DFT results

Task: estimate the r2SCAN+rVV10 result for an In atom (bonded to 3 C, and to O of the surface) of intact adsorbed InMe3 on hydroxylated monoclinic ZrO2(-111), with 4.5 bridging OH per nm² (coverage 0.75 per nm²) (remark: a bond of the surface opens).
Answer: shortest In–C bond 2.18 Å, maximum In–C bond length 2.26 Å, d(In–O_surf) 2.23 Å and height above the topmost non-hydrogen atom of the adsorbate-free surface 1.7 Å